DFT-r2SCAN gives the recoil ejection of SiF from the surface of initially bare Si(100), with buckled dimers (p(2×2)), then modified (added F: 6.8 per nm²) (kick along the outward normal to the group SiF as a whole, which has 3 Si-Si bonds to the surface and whose Si lies 1.51 Å below the highest atom, 1.18 nm² cell at 0 K) (remark: this method missed its lab check on differences between elements' cohesive energies) a frozen-atom removal energy (to take neutral SiF far away with every atom frozen) of 6.28 eV.